Relaxed structures from a DFT study of these cases:
- an O vacancy with added 2 H near the interface of SiO2 on the polar faces of GaN
- an O vacancy near the interface of SiO2 on the polar faces of GaN

They can include metastable forms and reference structures, such as a clean host or a free molecule. Learned potentials proposed many of the starting structures, and made any amorphous part.

A periodic cell (Ga79H8N75O72Si33, charge +2), relaxed in r2SCAN:
267
Lattice="11.4786 0 0 -0.4415 11.4701 0 0.483 -0.349 25.1699" pbc="T T T"
N 8.545 7.146 0.468
N 2.34 8.78 0.488
N 5.54 8.036 0.589
N 4.584 11.104 0.612
N 9.495 4.185 0.701
N 6.298 4.917 0.656
N 3.225 5.741 0.711
N 0.155 6.537 0.736
N 1.922 0.426 0.78
N 10.352 1.175 0.816
N 7.247 1.938 0.85
N 1.06 3.458 0.841
N 10.743 9.577 0.826
N 7.744 10.352 0.831
N 4.154 2.709 0.965
Ga 4.113 9.317 1.211
Ga 8.088 5.403 1.318
Ga 5.031 6.246 1.31
Ga 10.295 7.763 1.333
Ga 1.075 10.07 1.342
Ga 6.773 0.125 1.38
Ga 3.722 0.873 1.397
Ga 9.041 2.419 1.416
Ga 11.216 4.768 1.394
Ga 1.909 7.067 1.352
Ga 7.311 8.529 1.352
Ga 0.6 1.673 1.459
Ga 5.926 3.198 1.469
Ga 2.81 3.976 1.469
Ga 9.484 10.896 1.47
N 5.023 6.262 3.249
N 4.136 9.3 3.194
N 6.78 0.124 3.321
N 3.704 0.883 3.337
N 11.195 4.732 3.324
N 8.096 5.483 3.253
N 1.93 7.038 3.29
N 10.282 7.775 3.277
N 7.243 8.525 3.273
N 1.059 10.066 3.281
N 0.616 1.671 3.377
N 8.995 2.434 3.352
N 5.909 3.201 3.382
N 2.807 3.975 3.374
N 9.451 10.85 3.387
Ga 5.455 8.042 3.925
Ga 1.934 0.376 3.984
Ga 10.326 1.167 4.026
Ga 7.227 1.908 3.996
Ga 4.131 2.677 4.006
Ga 1.036 3.461 4.006
Ga 9.422 4.226 3.975
Ga 6.339 4.996 3.976
Ga 3.262 5.768 3.964
Ga 0.155 6.521 3.958
Ga 8.543 7.251 3.974
Ga 2.39 8.817 3.952
Ga 10.773 9.553 3.968
Ga 7.673 10.323 3.973
Ga 4.579 11.069 3.964
N 1.919 0.379 5.919
N 7.205 1.915 5.923
N 4.113 2.688 5.941
N 1.026 3.454 5.925
N 9.403 4.238 5.909
N 6.332 5 5.91
N 3.266 5.759 5.894
N 0.156 6.517 5.9
N 8.534 7.267 5.911
N 5.458 8.042 5.881
N 2.382 8.826 5.896
N 10.776 9.556 5.904
N 7.665 10.319 5.914
N 4.575 11.082 5.911
N 10.316 1.161 5.959
Ga 8.968 2.446 6.548
Ga 1.941 7.034 6.525
Ga 6.785 0.127 6.569
Ga 3.68 0.887 6.561
Ga 0.621 1.668 6.587
Ga 5.89 3.213 6.564
Ga 2.781 3.988 6.565
Ga 11.178 4.722 6.555
Ga 8.081 5.497 6.608
Ga 5.018 6.268 6.588
Ga 10.3 7.789 6.562
Ga 7.216 8.544 6.582
Ga 4.145 9.305 6.583
Ga 1.045 10.078 6.595
Ga 9.442 10.819 6.56
N 1.953 7.038 8.444
N 6.788 0.133 8.516
N 3.665 0.894 8.502
N 0.629 1.663 8.532
N 8.945 2.448 8.468
N 5.869 3.225 8.501
N 2.74 4.005 8.497
N 11.163 4.707 8.488
N 5.015 6.267 8.538
N 10.287 7.791 8.501
N 7.22 8.551 8.535
N 4.153 9.306 8.543
N 9.457 10.807 8.498
N 8.055 5.498 8.561
N 1.04 10.085 8.56
Ga 10.29 1.168 9.035
Ga 0.183 6.514 9.026
Ga 7.186 1.94 9.139
Ga 4.072 2.721 9.068
Ga 4.568 11.125 9.129
Ga 1.931 0.39 9.243
Ga 0.999 3.455 9.207
Ga 9.394 4.212 9.155
Ga 3.24 5.766 9.192
Ga 8.534 7.276 9.21
Ga 5.484 8.021 9.222
Ga 2.362 8.789 9.158
Ga 10.767 9.537 9.224
Ga 7.696 10.336 9.177
Ga 6.284 4.979 9.259
N 10.25 1.181 10.909
N 4.001 2.755 10.945
N 0.24 6.517 10.89
N 7.14 1.95 11.08
N 9.37 4.202 11.093
N 3.245 5.763 11.109
N 2.396 8.795 11.102
N 7.756 10.362 11.119
N 4.55 11.149 11.1
N 0.916 3.43 11.226
N 8.526 7.262 11.178
N 5.501 8.046 11.233
N 10.802 9.482 11.248
N 1.944 0.401 11.297
N 6.224 4.956 11.27
Ga 4.151 9.343 11.498
Ga 11.118 4.844 11.638
Ga 6.814 0.154 11.704
Ga 3.767 1.043 11.745
Ga 0.45 1.571 11.718
Ga 8.933 2.408 11.683
Ga 5.734 3.115 11.727
Ga 10.362 7.593 11.692
Ga 9.55 10.901 11.697
Ga 2.739 3.997 11.799
Ga 8.027 5.449 11.789
Ga 1.914 6.995 11.804
Ga 7.289 8.609 11.889
Ga 1.104 10.024 11.919
Ga 4.92 6.273 11.99
O 10.621 6.057 13.086
O 10.938 0.303 13.211
O 4.903 2.028 13.195
H 2.773 3.939 13.321
H 1.711 6.918 13.313
O 8.902 1.955 13.438
O 6.177 11.248 13.43
O 8.159 5.343 13.584
O 7.434 8.906 13.683
O 1.42 9.709 13.664
O 4.752 6.46 13.812
Si 9.793 0.902 14.271
Si 9.587 5.586 14.269
Si 7.06 10.316 14.398
Si 4.947 2.404 14.8
O 8.461 11.103 14.776
O 6.013 3.645 14.893
O 3.522 10.614 14.909
O 10.105 4.228 14.951
Si 2.328 9.496 14.959
O 3.053 8.055 15.058
Si 3.879 6.669 15.16
O 3.476 2.85 15.301
O 2.803 5.44 15.307
O 9.608 6.796 15.348
O 10.536 1.66 15.491
O 5.431 1.17 15.716
O 0.946 3.473 15.655
O 6.066 10.183 15.689
Si 10.857 3.189 15.928
Si 2.466 3.971 15.887
Si 4.717 11.05 15.922
O 7.322 5.838 16.083
Si 6.733 4.306 16.189
O 1.453 9.719 16.296
Si 8.474 6.939 16.476
O 4.727 6.74 16.59
O 7.872 3.289 16.711
O 8.128 8.518 16.663
O 10.379 9.98 16.83
O 5.59 4.402 17.345
Si 0.364 9.627 17.449
O 4.195 10.792 17.439
O 10.323 3.355 17.474
O 2.614 4.036 17.478
Si 8.916 9.687 17.473
O 7.95 10.967 17.685
Si 5.197 5.88 17.903
O 9.032 6.507 17.94
Si 8.793 3.199 18.046
O 0.331 8.118 18.088
O 0.783 10.7 18.617
O 8.538 1.815 18.83
O 6.512 6.376 18.784
Si 4.78 -0.117 18.937
Si 2.62 4.828 18.857
O 3.963 5.743 18.949
Si 7.896 0.347 18.983
O 9.308 9.247 19.002
O 8.328 4.344 19.114
O 1.311 5.775 19.05
Si 8.065 5.944 19.11
O 6.301 0.368 19.157
O 3.837 1.186 19.16
Si 0.844 7.285 19.368
O 2.628 3.633 19.936
O 2.174 8.054 19.898
O 3.921 10.117 19.966
Si 1.07 -0.221 20.136
Si 2.989 2.09 20.212
O 8.009 11.093 20.34
O 1.577 1.294 20.37
Si 9.297 10.129 20.364
O 8.562 6.553 20.542
O 11.176 7.238 20.547
O 10.571 11.098 20.583
Si 2.734 9.311 20.7
O 1.541 10.302 21.107
Si 9.734 7.418 21.252
O 3.919 2.254 21.529
O 9.292 8.955 21.473
O 3.221 8.549 22.162
O 5.33 0.199 22.416
H 4.205 8.591 22.413
Si 4.755 1.661 22.746
O 9.837 6.899 22.841
O 5.839 2.703 23.406
O 4.958 5.401 23.438
O 5.307 8.794 23.384
O 1.129 0.713 23.546
O 10.045 2.346 23.539
O 7.13 6.45 23.541
O 11.394 4.705 23.609
O 0.784 8.162 23.591
O 8.74 4.71 23.709
O 2.599 6.613 23.69
O 9.729 10.614 23.72
O 7.593 -0.273 23.838
H 2.756 4.136 23.75
Si 2.364 8.5 23.813
O 7.855 8.648 23.834
O 2.528 10.166 23.786
Ga 5.396 10.692 23.824
O 3.627 1.302 23.914
Ga 6.403 4.38 23.925
Si 8.749 6.386 23.913
Ga 10.876 0.795 24.023
Ga 0.62 6.353 23.961
Si 10.118 3.832 24.09
Si 3.53 5.335 24.123
Si 6.427 7.864 24.058
Si 2.475 0.185 24.189
Si 8.297 10.174 24.236
H 7.703 1.554 24.996
H 1.567 3.092 24.99
H 11.201 9.249 24.969
H 4.634 2.354 25.12

A periodic cell (Ga79H8N75O72Si33, charge +1, net moment 1 μB), relaxed in r2SCAN:
267
Lattice="11.4786 0 0 -0.4415 11.4701 0 0.483 -0.349 25.1699" pbc="T T T"
N 2.347 8.844 0.376
N 8.555 7.197 0.537
N 4.578 11.117 0.607
N 3.296 5.799 0.726
N 0.191 6.494 0.748
N 5.568 8.052 0.683
N 1.896 0.486 0.821
N 9.498 4.183 0.792
N 6.359 4.941 0.752
N 10.739 9.585 0.811
N 7.726 10.38 0.823
N 10.326 1.192 0.876
N 7.24 1.939 0.888
N 4.174 2.735 0.919
N 1.084 3.487 0.852
Ga 4.118 9.323 1.191
Ga 1.94 7.091 1.289
Ga 10.334 7.749 1.285
Ga 1.07 10.101 1.303
Ga 6.755 0.136 1.39
Ga 3.723 0.913 1.357
Ga 2.843 4.026 1.427
Ga 11.232 4.764 1.439
Ga 8.112 5.437 1.369
Ga 5.09 6.249 1.365
Ga 7.331 8.554 1.396
Ga 0.578 1.727 1.493
Ga 9.018 2.433 1.482
Ga 5.932 3.234 1.488
Ga 9.473 10.901 1.478
N 4.138 9.319 3.194
N 6.783 0.137 3.335
N 3.709 0.909 3.318
N 8.121 5.507 3.314
N 5.042 6.281 3.305
N 1.946 7.066 3.259
N 10.304 7.789 3.26
N 7.259 8.552 3.316
N 1.066 10.084 3.26
N 0.613 1.696 3.407
N 8.992 2.448 3.41
N 5.911 3.213 3.407
N 2.819 3.997 3.356
N 11.207 4.741 3.367
N 9.454 10.86 3.399
Ga 0.175 6.544 3.942
Ga 5.463 8.067 3.935
Ga 2.394 8.834 3.936
Ga 1.942 0.393 3.964
Ga 10.328 1.177 4.042
Ga 7.219 1.92 4.016
Ga 4.131 2.699 4
Ga 1.059 3.483 4.015
Ga 9.434 4.244 4.007
Ga 6.356 5.011 3.995
Ga 3.27 5.79 3.953
Ga 8.569 7.275 3.986
Ga 10.784 9.56 3.953
Ga 7.677 10.343 3.991
Ga 4.573 11.088 3.953
N 1.926 0.392 5.912
N 7.206 1.928 5.946
N 4.116 2.704 5.944
N 1.04 3.469 5.938
N 9.413 4.251 5.942
N 6.341 5.012 5.934
N 3.269 5.775 5.895
N 0.167 6.534 5.898
N 8.547 7.287 5.929
N 5.464 8.063 5.897
N 2.386 8.841 5.891
N 10.784 9.57 5.9
N 7.671 10.339 5.933
N 4.577 11.099 5.911
N 10.323 1.172 5.978
Ga 1.948 7.05 6.52
Ga 6.784 0.141 6.575
Ga 3.684 0.904 6.555
Ga 0.631 1.681 6.583
Ga 8.972 2.457 6.557
Ga 5.892 3.228 6.569
Ga 2.791 4.006 6.567
Ga 11.191 4.74 6.556
Ga 8.09 5.514 6.615
Ga 5.021 6.284 6.584
Ga 10.313 7.804 6.561
Ga 7.224 8.56 6.586
Ga 4.147 9.322 6.579
Ga 1.052 10.092 6.584
Ga 9.451 10.829 6.562
N 1.958 7.051 8.444
N 6.79 0.144 8.525
N 3.668 0.908 8.502
N 0.635 1.675 8.535
N 8.949 2.457 8.48
N 5.872 3.236 8.509
N 2.748 4.018 8.502
N 11.171 4.721 8.494
N 5.019 6.28 8.541
N 10.295 7.803 8.504
N 7.226 8.563 8.543
N 4.156 9.321 8.544
N 9.464 10.818 8.503
N 8.06 5.51 8.572
N 1.045 10.097 8.557
Ga 10.297 1.179 9.035
Ga 0.19 6.527 9.026
Ga 7.189 1.953 9.142
Ga 4.077 2.732 9.07
Ga 4.569 11.137 9.128
Ga 1.936 0.401 9.238
Ga 1.007 3.467 9.205
Ga 9.402 4.224 9.153
Ga 3.245 5.779 9.191
Ga 8.541 7.288 9.21
Ga 5.487 8.034 9.217
Ga 2.366 8.801 9.152
Ga 10.773 9.549 9.22
Ga 7.701 10.348 9.175
Ga 6.288 4.991 9.256
N 10.254 1.191 10.911
N 4.004 2.762 10.949
N 0.243 6.527 10.892
N 7.141 1.962 11.087
N 9.376 4.21 11.092
N 3.248 5.771 11.11
N 2.399 8.802 11.099
N 7.76 10.373 11.118
N 4.551 11.158 11.101
N 0.92 3.44 11.227
N 8.531 7.271 11.18
N 5.504 8.056 11.231
N 10.803 9.491 11.243
N 1.947 0.409 11.297
N 6.227 4.963 11.268
Ga 4.153 9.351 11.493
Ga 11.122 4.853 11.637
Ga 6.816 0.163 11.697
Ga 0.455 1.582 11.714
Ga 8.936 2.418 11.684
Ga 5.733 3.123 11.731
Ga 10.366 7.603 11.691
Ga 9.554 10.91 11.695
Ga 3.768 1.051 11.751
Ga 2.743 4.005 11.801
Ga 8.03 5.456 11.781
Ga 1.918 7.003 11.802
Ga 7.292 8.618 11.88
Ga 1.105 10.031 11.908
Ga 4.926 6.28 11.982
O 10.623 6.059 13.088
O 10.939 0.306 13.213
O 4.875 2.029 13.205
H 2.775 3.938 13.323
H 1.712 6.915 13.309
O 8.909 1.966 13.439
O 6.184 11.269 13.425
O 8.161 5.33 13.575
O 1.397 9.694 13.649
O 7.436 8.918 13.672
O 4.771 6.439 13.805
Si 9.794 0.908 14.27
Si 9.584 5.586 14.266
Si 7.06 10.326 14.387
Si 4.924 2.398 14.812
O 8.46 11.11 14.772
O 6 3.631 14.891
Si 2.318 9.481 14.935
O 3.501 10.613 14.877
O 10.103 4.235 14.961
O 3.076 8.056 15.008
Si 3.89 6.666 15.144
O 3.466 2.863 15.336
O 2.802 5.447 15.289
O 9.589 6.806 15.332
O 10.536 1.662 15.491
O 5.402 1.155 15.719
O 0.94 3.478 15.661
O 6.055 10.178 15.663
Si 10.851 3.192 15.936
Si 2.453 3.994 15.904
Si 4.697 11.029 15.902
O 7.307 5.832 16.058
Si 6.717 4.305 16.182
O 1.438 9.659 16.269
Si 8.454 6.931 16.465
O 4.729 6.749 16.573
O 7.861 3.296 16.701
O 8.079 8.501 16.657
O 10.362 9.879 16.796
O 5.574 4.412 17.336
Si 0.354 9.562 17.43
O 4.181 10.716 17.403
O 10.308 3.347 17.477
O 2.567 4.111 17.49
Si 8.895 9.659 17.456
O 7.953 10.964 17.653
Si 5.201 5.899 17.894
O 9.033 6.492 17.916
Si 8.774 3.202 18.043
O 0.379 8.082 18.119
O 0.731 10.687 18.545
O 8.489 1.813 18.806
O 6.524 6.39 18.754
Si 4.739 -0.185 18.904
Si 7.86 0.336 18.943
Si 2.642 4.858 18.898
O 3.978 5.782 18.946
O 3.782 1.129 19.042
O 9.271 9.234 18.988
O 6.262 0.34 19.108
O 8.318 4.348 19.109
Si 8.07 5.953 19.104
O 1.342 5.789 19.173
Si 0.873 7.312 19.458
O 2.748 3.619 19.92
O 3.9 10.082 19.944
Si 1.036 -0.199 20.046
O 2.159 8.101 20.026
Si 2.933 2.034 20.092
O 1.456 1.359 20.155
Si 9.263 10.132 20.341
O 7.978 11.104 20.308
O 8.552 6.572 20.526
O 10.548 11.088 20.533
O 11.141 7.284 20.562
Si 2.75 9.355 20.849
O 1.57 10.454 21.048
Si 9.704 7.442 21.273
O 3.788 1.97 21.46
O 9.235 8.983 21.468
O 3.09 8.727 22.334
O 4.976 -0.284 22.365
Si 4.58 1.243 22.606
H 6.777 1.472 22.808
O 9.791 6.952 22.841
O 5.991 1.968 23.082
O 2.45 5.306 23.466
O 5.355 8.771 23.458
O 11.39 4.451 23.629
O 7.059 6.406 23.631
O 0.97 7.752 23.593
O 1.012 1.139 23.699
O 9.721 2.319 23.677
O 4.852 4.233 23.689
Si 2.237 8.715 23.723
O 9.729 10.635 23.744
O 7.137 11.119 23.722
O 8.844 4.856 23.827
H 4.504 6.725 23.781
O 1.741 10.252 23.808
Ga 5.388 10.559 23.817
O 3.585 1.187 23.903
Ga 6.68 4.207 23.897
O 7.91 8.554 23.901
Ga 0.848 5.966 23.961
Si 8.725 6.508 23.962
Ga 10.751 0.866 24.086
Si 3.883 5.42 24.109
Si 6.398 7.826 24.137
Si 2.259 0.322 24.246
Si 10.049 3.806 24.179
Si 8.294 10.134 24.221
H 7.743 1.604 25.035
H 1.53 3.122 24.998
H 11.169 9.29 24.96
H 4.66 2.443 25.072

A periodic cell (Ga79H8N75O72Si33, charge +1, net moment 1 μB), relaxed in r2SCAN:
267
Lattice="11.4786 0 0 -0.4415 11.4701 0 0.483 -0.349 25.1699" pbc="T T T"
N 2.321 8.847 0.412
N 8.515 7.275 0.534
N 4.585 11.119 0.604
N 9.38 4.214 0.689
N 3.253 5.802 0.702
N 0.132 6.486 0.72
N 1.903 0.481 0.831
N 1.024 3.489 0.848
N 6.287 4.981 0.771
N 5.473 8.059 0.787
N 10.728 9.598 0.824
N 7.727 10.414 0.831
N 10.331 1.215 0.897
N 7.205 1.96 0.88
N 4.132 2.766 0.906
Ga 3.726 0.923 1.347
Ga 8.068 5.493 1.318
Ga 1.881 7.084 1.281
Ga 10.306 7.768 1.283
Ga 4.073 9.367 1.258
Ga 1.052 10.108 1.322
Ga 6.75 0.151 1.393
Ga 8.993 2.459 1.444
Ga 2.776 4.041 1.419
Ga 11.134 4.753 1.378
Ga 4.997 6.256 1.434
Ga 7.251 8.613 1.387
Ga 0.58 1.728 1.503
Ga 5.899 3.245 1.48
Ga 9.469 10.923 1.499
N 4.1 9.342 3.236
N 6.76 0.151 3.34
N 3.694 0.925 3.314
N 2.785 4.009 3.349
N 11.159 4.744 3.325
N 8.083 5.531 3.276
N 4.998 6.286 3.349
N 1.911 7.07 3.254
N 10.275 7.803 3.256
N 7.219 8.574 3.315
N 1.041 10.095 3.276
N 0.599 1.701 3.415
N 8.965 2.464 3.385
N 5.883 3.229 3.396
N 9.432 10.873 3.415
Ga 0.136 6.542 3.924
Ga 1.928 0.403 3.971
Ga 10.304 1.196 4.035
Ga 7.198 1.935 4.007
Ga 4.103 2.714 3.996
Ga 1.019 3.497 4
Ga 9.393 4.261 3.985
Ga 6.332 5.022 3.997
Ga 3.224 5.794 3.97
Ga 8.534 7.294 3.97
Ga 5.432 8.083 3.951
Ga 2.357 8.837 3.951
Ga 10.76 9.571 3.961
Ga 7.652 10.357 3.997
Ga 4.552 11.11 3.97
N 1.909 0.399 5.917
N 7.183 1.938 5.938
N 4.092 2.714 5.941
N 1.013 3.48 5.927
N 9.385 4.262 5.924
N 6.32 5.019 5.933
N 3.239 5.78 5.905
N 0.14 6.538 5.886
N 8.521 7.296 5.919
N 5.44 8.071 5.909
N 2.361 8.845 5.902
N 10.761 9.577 5.906
N 7.648 10.348 5.939
N 4.556 11.11 5.924
N 10.299 1.183 5.972
Ga 11.163 4.746 6.547
Ga 1.917 7.054 6.524
Ga 6.765 0.152 6.58
Ga 3.663 0.914 6.563
Ga 0.609 1.69 6.577
Ga 8.949 2.468 6.55
Ga 5.87 3.234 6.568
Ga 2.763 4.01 6.568
Ga 8.068 5.525 6.611
Ga 4.997 6.289 6.585
Ga 10.288 7.809 6.555
Ga 7.202 8.568 6.589
Ga 4.123 9.331 6.586
Ga 1.029 10.1 6.59
Ga 9.43 10.84 6.562
N 1.939 7.054 8.445
N 6.773 0.15 8.53
N 3.653 0.913 8.509
N 0.618 1.679 8.529
N 8.931 2.462 8.473
N 5.854 3.238 8.508
N 2.729 4.019 8.503
N 11.152 4.723 8.486
N 5 6.282 8.542
N 10.276 7.807 8.5
N 7.209 8.567 8.546
N 9.447 10.822 8.504
N 8.044 5.516 8.567
N 4.138 9.325 8.552
N 1.028 10.102 8.561
Ga 10.28 1.184 9.031
Ga 0.17 6.529 9.021
Ga 7.173 1.957 9.145
Ga 4.06 2.737 9.075
Ga 9.384 4.227 9.147
Ga 4.554 11.142 9.136
Ga 1.919 0.407 9.241
Ga 0.987 3.469 9.202
Ga 3.226 5.781 9.191
Ga 8.525 7.291 9.211
Ga 5.47 8.037 9.219
Ga 2.347 8.804 9.156
Ga 10.757 9.552 9.221
Ga 7.685 10.352 9.178
Ga 6.273 4.993 9.253
N 10.242 1.191 10.906
N 0.231 6.526 10.885
N 3.993 2.764 10.955
N 7.131 1.961 11.09
N 9.364 4.208 11.084
N 3.235 5.77 11.11
N 2.385 8.802 11.102
N 7.748 10.373 11.121
N 4.541 11.158 11.11
N 0.909 3.436 11.223
N 8.52 7.27 11.182
N 5.492 8.055 11.235
N 10.795 9.49 11.249
N 1.936 0.41 11.297
N 6.221 4.961 11.262
Ga 4.139 9.349 11.496
Ga 11.113 4.848 11.626
Ga 6.806 0.163 11.707
Ga 0.442 1.578 11.718
Ga 8.928 2.419 11.683
Ga 5.725 3.123 11.734
Ga 10.356 7.6 11.688
Ga 9.544 10.911 11.69
Ga 3.757 1.052 11.755
Ga 2.728 4.005 11.804
Ga 8.023 5.453 11.78
Ga 1.904 7.003 11.801
Ga 7.281 8.618 11.885
Ga 1.097 10.034 11.919
Ga 4.919 6.272 11.974
O 10.628 6.042 13.078
O 10.955 0.317 13.199
O 4.878 2.021 13.206
H 2.751 3.941 13.327
H 1.695 6.915 13.308
O 8.923 1.97 13.44
O 6.197 11.279 13.44
O 8.172 5.31 13.571
O 7.43 8.919 13.677
O 1.43 9.717 13.661
O 4.796 6.381 13.799
Si 9.813 0.911 14.265
Si 9.595 5.569 14.259
Si 7.075 10.331 14.396
Si 4.942 2.39 14.812
O 8.488 11.104 14.761
O 6.034 3.609 14.883
Si 2.357 9.466 14.937
O 3.528 10.609 14.914
O 10.116 4.225 14.966
O 3.133 8.049 14.952
Si 3.923 6.65 15.133
O 3.487 2.866 15.331
O 2.821 5.45 15.321
O 9.614 6.8 15.312
O 10.565 1.658 15.484
O 5.416 1.157 15.734
O 0.96 3.485 15.675
O 6.087 10.191 15.688
Si 10.873 3.186 15.94
Si 2.477 3.988 15.919
Si 4.723 11.032 15.933
O 7.354 5.799 16.055
Si 6.754 4.275 16.177
O 1.495 9.578 16.288
Si 8.495 6.908 16.46
O 4.775 6.751 16.553
O 7.88 3.251 16.71
O 8.128 8.479 16.663
O 10.433 9.838 16.824
O 5.602 4.402 17.319
O 4.214 10.725 17.439
O 10.33 3.329 17.481
O 2.606 4.07 17.509
Si 0.426 9.541 17.467
Si 8.959 9.621 17.471
O 8.035 10.938 17.67
Si 5.248 5.896 17.869
O 9.086 6.453 17.9
Si 8.799 3.168 18.05
O 0.456 8.092 18.219
O 0.827 10.706 18.536
O 6.572 6.386 18.722
O 8.542 1.782 18.829
Si 2.711 4.835 18.904
O 4.03 5.783 18.926
Si 4.811 -0.207 18.95
Si 7.939 0.292 18.971
O 9.327 9.178 18.997
O 6.343 0.284 19.131
O 3.886 1.121 19.137
O 8.334 4.323 19.102
Si 8.109 5.93 19.085
O 1.417 5.765 19.189
Si 0.938 7.271 19.53
O 2.853 3.62 19.95
Si 1.108 -0.187 20.04
O 3.957 10.05 19.974
O 1.537 1.367 20.183
Si 3.02 2.038 20.16
O 2.205 8.05 20.162
Si 9.354 10.081 20.346
O 8.06 11.045 20.327
O 8.576 6.56 20.5
O 10.617 11.075 20.497
O 11.197 7.144 20.614
Si 2.803 9.359 20.894
O 1.627 10.463 21.056
Si 9.749 7.355 21.283
O 9.4 8.929 21.467
O 3.847 2.004 21.552
O 5.274 -0.167 22.326
O 3.174 8.854 22.416
Si 4.711 1.281 22.653
O 9.721 6.81 22.849
H 6.838 1.705 22.977
O 6.021 2.175 23.214
O 8.387 4.333 23.526
O 4.956 4.567 23.479
O 11.057 4.567 23.51
O 1.084 7.602 23.518
O 5.525 8.76 23.461
O 9.757 2.195 23.638
H 3.65 6.839 23.574
O 1.127 1.175 23.699
O 2.303 4.823 23.669
O 7.101 6.512 23.715
O 7.67 -0.29 23.758
Si 2.246 8.673 23.753
O 8.21 8.67 23.819
Ga 5.511 10.53 23.812
O 9.854 10.676 23.783
O 3.701 1.018 23.919
Ga 0.788 5.834 23.933
O 1.635 10.186 23.858
Si 9.8 3.746 24.035
Ga 6.679 4.534 23.999
Si 8.636 7.14 23.981
Ga 10.874 0.887 24.102
Si 3.729 5.429 24.072
Si 2.302 0.264 24.25
Si 5.78 7.423 24.233
Si 8.4 10.208 24.233
H 7.717 1.583 25.029
H 1.524 3.117 24.992
H 11.155 9.35 24.976
H 4.636 2.437 25.06
